Simulation summary

Y2Au2Al3 in C2/m by r2SCAN meta-GGA → compression modulus 102 GPa